| Crystal | Space group | System | experimental value | Functional | ΔHf [eV atom⁻¹] |
|---|---|---|---|---|---|
| LiCuO2 | C2/m | - | - | r2SCAN+U | -1.24 |
| CoO₂ (cobalt oxide) | Pnnm | - | - | r2SCAN+U | -0.89 |
| CsAg₃S₂ (cesium silver sulfide) | P-3m1 | - | - | r²SCAN | -0.53 |
| MgZn₃S₄ (magnesium zinc sulfide) | P-43m | - | - | r²SCAN | -1.14 |
| Zr₂Si₂AsSe | P4mm | - | - | r²SCAN | -1.00 |
| tetragonal TlF | P4/nmm | - | TlF (Pbcm): formation enthalpy = -325 kJ/mol, or -1.68 eV/atom (298 K) | rev-vdW-DF2 | -1.77 |
| YMgIn₃SnN₆ | P3 | - | - | r²SCAN | -0.49 |
| CaPt3O6 | C2/m | - | - | r²SCAN | -0.99 |
| BaAl₂Sb₂O₇ | R32 | - | - | r2SCAN+rVV10 | -2.58 |
| LiSc3O3 | Pm-3m | - | - | r²SCAN | -2.66 |
| DyMg₄Cd₃ intermetallic | R-3m | - | - | r²SCAN | -0.12 |
| TiNbVO₆ (titanium niobium vanadium oxide) | P2₁ | - | - | r²SCAN | -3.00 |
| MgWO₄ (magnesium tungsten oxide) | C2/m | - | MgWO4 (monoclinic, P2/c): formation enthalpy = -1535 kJ/mol (298 K) | r2SCANh | -2.60 |
| Ba₂MnO₃ (barium manganese oxide) | C2/c | - | - | r2SCAN+U | -2.60 |
| CaIrSi₃ (calcium iridium silicide) | I4mm | - | - | r²SCAN | -0.67 |
| TlInN (thallium indium nitride) | P-3m1 | no spin | - | r²SCAN | 0.21 |